Computed values

1. gas-phase dissociative ionization e⁻ + GaMe(OEt) → Ga(OEt) + CH3⁺ + 2 e⁻: r2SCAN-D4//ωB97X-D3(BJ) (remark: not checked against measurements) thermochemical threshold energy at 0 K 11.06 eV
2. gas-phase dissociative attachment (e + Al(CF3)Cl2 → CF3 + AlCl2⁻): r2SCAN-D4//ωB97X-D3(BJ) (remark: not checked against measurements) thermochemical threshold energy at 0 K 0.89 eV
3. gas-phase dissociative electron attachment e⁻ + As(iPr)Cl2 → As(iPr)Cl + Cl⁻: CCSD(T)//ωB97X-D3(BJ) (remark: not checked against measurements) thermochemical threshold energy at 0 K -0.21 eV
4. gas-phase electron-impact dissociative ionization e + CCl3Br → CCl2Br⁺ + Cl + 2e: PBE0-D3(BJ)//ωB97X-D3(BJ) thermochemical threshold energy at 0 K 10.76 eV